DFT results

With r2SCAN, we obtain for a Ge3≡Ge• dangling bond near the Al$_{2}$O$_{3}$/Ge(001) interface (0.7 Å into the Ge from interface 1, the upper (001) face of Ge against Al2O3, total charge +1, reaction: Ge-H + H on an anion → bare Ge + H2) (remark: one path at one site in one model; an end point may not be fully relaxed; the reactants have a lower arrangement; not checked against measurements) a forward barrier of 2.17 eV and a reaction energy (final less initial state) of 0.79 eV.
Calculations on the silicon dangling-bond defect with one germanium, one oxygen and one silicon neighbor close to the interface of SiO$_{2}$ on Si$_{0.5}$Ge$_{0.5}$(001) strained to the silicon lattice constant (0.7 Å into the Si0.5Ge0.5 from interface 2, total charge +1, reaction: among the atoms of Si-H + H on an anion, a step that breaks O-H and forms H-H) with HSE06 (remark: one path at one site in one model; a more direct path may be much lower; the H2 is bound to the site; this method missed its lab check) yield a forward barrier of 0.21 eV and a reverse barrier of 0.06 eV.
With r2SCAN, we obtain for host-network oxygen near the interface of a-In$_{3}$GaZn$_{2}$O$_{8}$ covered by a-Al$_{2}$O$_{3}$ (5.2 Å into the amorphous Al2O3 from interface 1, total charge +1, reaction: O-H → H on another O, sought towards the channel's middle) (remark: one path at one site in one model; not checked against measurements) a forward barrier of 0.48 eV, a reverse barrier of 0.67 eV and a reaction energy (final less initial state) of -0.20 eV.
Calculations on a near-interface N dangling bond with two Si back bonds for Si$_{3}$N$_{4}$ on polar-oriented GaN (2.7 Å into the amorphous Si3N4 from interface 1, the Ga face, (0001), of GaN against Si3N4, total charge 0, reaction: N-H + H′2 → N-H′ + HH′) with HSE06 (remark: one path at one site in one model; the bonds that change differ from those named; an end point may not be fully relaxed; more than one step, with one saddle converged; the path dips below its start; not checked against measurements) yield a forward barrier of 0.26 eV.
Calculations on Si dangling bond back-bonded to two N and one O near the Si$_{4}$O$_{5}$N$_{2}$/Si(001) interface (4.1 Å into the amorphous Si4O5N2 from interface 1, total charge 0, reaction: Si-Cl + H2O → Si-OH + HCl) with HISS (remark: one path at one site in one model; an end point may not be fully relaxed; the path dips below its start; not checked against measurements) yield a forward barrier of 0.78 eV and a reaction energy (final less initial state) of -0.06 eV.
With HISS, we obtain for a regular In-O bond near the interface of amorphous Al2O3 on amorphous InGaZnO4 (3.3 Å into the amorphous InGaZnO4 from interface 2, total charge 0, reaction: In-O + HF → In-F + H-O) (remark: one path at one site in one model; the start was held apart, and is no minimum; the start is hardly a minimum; a higher saddle may be missing; more than one step, with one saddle converged; the path dips below its start; no saddle lies above both ends; not checked against measurements) a forward barrier of 0.00 eV.
Calculations on a regular Si-N bond near the interface of Si3N4 on Si(001) (0.5 Å into the Si from interface 1, total charge 0, reaction: Si-N + H2O → Si-OH + H-N) with r2SCAN+rVV10 (remark: one path at one site in one model; the start is hardly a minimum; not checked against measurements) yield a forward barrier of 0.01 eV and a reaction energy (final less initial state) of -0.58 eV.
With r2SCAN, we obtain for O vacancy in the vicinity of the a-InGaZnO$_{4}$/a-SiO$_{2}$ interface (1.3 Å into the amorphous InGaZnO4 from interface 1, total charge +1, reaction: H in the O vacancy → the vacancy + H on a nearby anion) (remark: one path at one site in one model; not checked against measurements) a forward barrier of 1.40 eV.
With HSE06, we obtain for regular network Hf-O bond near the interface of a-In$_{2}$O$_{3}$ with an a-HfO$_{2}$ overlayer (1.5 Å into the amorphous HfO2 from interface 2, total charge 0, reaction: among the atoms of Hf-O + H2, a step that breaks In-O, In-O, In-O, In-O, In-O, O-Hf and H-H and forms In-O, In-O, In-O, In-O, In-O, In-O, In-O, O-H and O-H) (remark: one path at one site in one model; a more direct path may be much lower; an end point may not be fully relaxed; may include a change elsewhere in the stack; more than one step, with one saddle converged; not checked against measurements) a forward barrier of 1.03 eV.
Calculations on an As dangling bond (backed by two Ga and one As) near the interface of Al2O3 on As-terminated GaAs(001) (1.2 Å into the GaAs from interface 1, the upper As-terminated (001) face of GaAs against Al2O3, total charge 0, reaction: As• + H2 → As-H + H) with HSE06 (remark: one path at one site in one model; the dangling bond's spin starts on another atom; a route with other bond changes is lower; the released atom ends up bonded, not free; not checked against measurements) yield a forward barrier of 0.73 eV and a reverse barrier of 0.58 eV.
Calculations on a •C≡Si_3 centre near the polar-face 4H-SiC/SiO$_{2}$ interface (0.8 Å into the 4H-SiC from interface 2, the C face, (000-1), of 4H-SiC against SiO2, total charge +1, reaction: C-H + H in a bond of the channel → bare C + H2) with HISS (remark: one path at one site in one model; an end point may not be fully relaxed; more than one step, with one saddle converged; the path dips below its start; the same calculation in HSE06 missed its lab check) yield a forward barrier of 2.30 eV.
Calculations on O vacancy in the vicinity of the a-InGa$_{3}$Zn$_{2}$O$_{8}$/a-Al$_{2}$O$_{3}$ interface (1.9 Å into the amorphous Al2O3 from interface 2, total charge +2, reaction: H in the O vacancy + H on a nearby anion → the vacancy + H2) with HSE06 (remark: one path at one site in one model; not checked against measurements) yield a forward barrier of 1.11 eV, a reverse barrier of 0.57 eV and a reaction energy (final less initial state) of 0.54 eV.
Calculations on O vacancy in the vicinity of the a-InGaZn$_{4}$O$_{7}$/a-Al$_{2}$O$_{3}$ interface (2.2 Å into the amorphous InGaZn4O7 from interface 1, total charge +2, reaction: H in the O vacancy + H on a nearby anion → the vacancy + H2) with HISS (remark: one path at one site in one model; the reactants have a lower arrangement; not checked against measurements) yield a forward barrier of 1.43 eV and a reaction energy (final less initial state) of 1.02 eV.
Calculations on host-network oxygen near the interface of a-InGaZn$_{4}$O$_{7}$ covered by a-HfO$_{2}$ (2.0 Å into the amorphous InGaZn4O7 from interface 2, total charge +1, reaction: O-H → H on another O, sought towards the channel's middle) with HSE06 (remark: one path at one site in one model; the reactants have a lower arrangement; not checked against measurements) yield a forward barrier of 0.92 eV and a reaction energy (final less initial state) of -0.26 eV.
Calculations on trivalent Ge center back-bonded to two Ge atoms and one O atom near the Ge(001)/GeO$_{2}$ interface (0.9 Å into the Ge from interface 1, total charge 0, reaction: Ge• + H2O → Ge-OH + H) with HISS (remark: one path at one site in one model; the released atom ends up bonded, not free; an end point may not be fully relaxed; more than one step, with one saddle converged; the path dips below its start; not checked against measurements) yield a forward barrier of 1.81 eV.
With r2SCAN+rVV10, we obtain for a Si3≡Si• dangling bond near the SiO$_{2}$/Si(001) interface (0.7 Å into the Si from interface 2, total charge 0, reaction: Si• + H2 → Si-H + H) (remark: one path at one site in one model; the released atom ends up bonded, not free; an end point may not be fully relaxed; more than one step, with one saddle converged; the same calculation in HSE06 missed its lab check) a forward barrier of 1.18 eV and a reverse barrier of 1.07 eV.
Calculations on near-interface V_O, amorphous HfO$_{2}$ on 1L WSe$_{2}$ (3.2 Å into the amorphous HfO2 from interface 1, total charge +1, reaction: H in the O vacancy → the vacancy + H on a nearby anion) with HISS (remark: one path at one site in one model; not checked against measurements) yield a forward barrier of 2.19 eV, a reverse barrier of 0.20 eV and a reaction energy (final less initial state) of 1.99 eV.
With HSE06, we obtain for an O vacancy near the interface of amorphous Al$_{2}$O$_{3}$ on the (001) surface of bixbyite In$_{2}$O$_{3}$ (5.2 Å into the amorphous Al2O3 from interface 1, total charge +2, reaction: H in the O vacancy + H on a nearby anion → the vacancy + H2) (remark: one path at one site in one model; not checked against measurements) a forward barrier of 0.68 eV, a reverse barrier of 0.31 eV and a reaction energy (final less initial state) of 0.37 eV.
With HSE06, we obtain for a near-interface N dangling bond back-bonded to three Ga atoms in SiO$_{2}$/GaN(1-100) (0.8 Å into the GaN from interface 1, total charge 0, reaction: N• + H2 → N-H + H) (remark: one path at one site in one model; not checked against measurements) a forward barrier of 0.07 eV.
With r2SCAN, we obtain for regular network Ga-O bond near the interface of a-InGaZnO$_{4}$ with an a-HfO$_{2}$ overlayer (1.4 Å into the amorphous InGaZnO4 from interface 2, total charge 0, reaction: among the atoms of Ga-O + H2, a step that breaks Ga-O and H-H and forms Ga-O, In-H, Zn-O and O-H) (remark: one path at one site in one model; a more direct path may be much lower; not checked against measurements) a forward barrier of 0.87 eV and a reverse barrier of 0.98 eV.
Calculations on a Si dangling bond (backed by two Si and one O) near the interface of SiO2 on Si0.75Ge0.25(001) strained to Si (0.7 Å into the Si0.75Ge0.25 from interface 2, total charge 0, reaction: Si-H → bare Si + H on a nearby anion) with RPBE (remark: one path at one site in one model; the same calculation in HSE06 missed its lab check) yield a forward barrier of 2.98 eV, a reverse barrier of 0.59 eV and a reaction energy (final less initial state) of 2.39 eV.
Calculations on Si DB with Si_2O backbonding near the interface of HfO$_{2}$/SiO$_{2}$/Si(001) (0.6 Å into the Si from interface 1, the upper (001) face of Si against SiO2, total charge +1, reaction: Si-H + H on an anion → bare Si + H2) with HSE06 (remark: one path at one site in one model; this method missed its lab check) yield a forward barrier of 0.29 eV, a reverse barrier of 0.19 eV and a reaction energy (final less initial state) of 0.10 eV.
Calculations on a Si dangling bond (backed by three Si, a centre of the Pb family) near the interface of Si2N2O on Si(001) (0.8 Å into the Si from interface 1, total charge 0, reaction: Si• + HF → Si-F + H) with HISS (remark: one path at one site in one model; the released atom ends up bonded, not free; an end point may not be fully relaxed; the path dips below its start; not checked against measurements) yield a forward barrier of 0.93 eV and a reaction energy (final less initial state) of -1.20 eV.
Calculations on a near-interface N dangling bond with two Si back bonds for Si$_{3}$N$_{4}$ on polar-oriented Al$_{0.25}$Ga$_{0.75}$N (3.3 Å into the amorphous Si3N4 from interface 2, the N face, (000-1), of Al0.25Ga0.75N against Si3N4, total charge +1, reaction: N-H + H on an anion → bare N + H2) with HISS (remark: one path at one site in one model; the bonds that change differ from those named; an end point may not be fully relaxed; more than one step, with one saddle converged; a lower spin state wasn't relaxed; not checked against measurements) yield a forward barrier of 4.51 eV.
With HSE06, we obtain for O vacancy in the vicinity of the a-In$_{3}$GaZn$_{2}$O$_{8}$/a-HfO$_{2}$ interface (2.0 Å into the amorphous HfO2 from interface 1, total charge +2, reaction: H in the O vacancy + H on a nearby anion → the vacancy + H2) (remark: one path at one site in one model; not checked against measurements) a forward barrier of 0.51 eV, a reverse barrier of 0.26 eV and a reaction energy (final less initial state) of 0.26 eV.
With HISS, we obtain for an As dangling bond with one As, one Ga and one In back-bond near the Al$_{2}$O$_{3}$/As-terminated In$_{0.5}$Ga$_{0.5}$As(001) interface (1.3 Å into the In0.5Ga0.5As from interface 1, the upper As-terminated (001) face of In0.5Ga0.5As against Al2O3, total charge 0, reaction: As-H + HF → As-F + H2) (remark: one path at one site in one model; an end point may not be fully relaxed; more than one step, with one saddle converged; the path dips below its start; not checked against measurements) a forward barrier of 1.62 eV.
Calculations on a N3≡Ga• dangling bond near the Al$_{2}$SiO$_{5}$/GaN(0001) interface (0.9 Å into the GaN from interface 1, the Ga face, (0001), of GaN against Al2SiO5, total charge 0, reaction: Ga• + HF → Ga-F + H) with LC-ωPBE (remark: one path at one site in one model; not checked against measurements) yield a forward barrier of 0.13 eV, a reverse barrier of 0.60 eV and a reaction energy (final less initial state) of -0.47 eV.
With HSE06, we obtain for a Si dangling bond (backed by one Ge, one O and one Si) near the interface of HfO2/SiO2 on Si0.75Ge0.25(001) strained to Si (0.6 Å into the Si0.75Ge0.25 from interface 1, the upper (001) face of Si0.75Ge0.25 against SiO2, total charge +1, reaction: Si-H + H in a bond of the channel → bare Si + H2) (remark: one path at one site in one model; this method missed its lab check) a forward barrier of 0.85 eV, a reverse barrier of 0.76 eV and a reaction energy (final less initial state) of 0.10 eV.
Calculations on an O vacancy near the interface of monoclinic HfO$_{2}$ with its (001) face on amorphous SiO$_{2}$ (2.5 Å into the monoclinic HfO2 from interface 1, total charge +2, reaction: H in the O vacancy + H on a nearby anion → the vacancy + H2) with r2SCAN (remark: one path at one site in one model; not checked against measurements) yield a forward barrier of 1.06 eV, a reverse barrier of 0.64 eV and a reaction energy (final less initial state) of 0.41 eV.
With HSE06, we obtain for a regular Hf-O bond near the interface of amorphous HfO2 on amorphous InGa3Zn2O8 (3.0 Å into the amorphous HfO2 from interface 1, total charge 0, reaction: Hf-O + H2 → Hf-H + H-O) (remark: one path at one site in one model; the reactants have a lower arrangement; not checked against measurements) a forward barrier of 0.41 eV.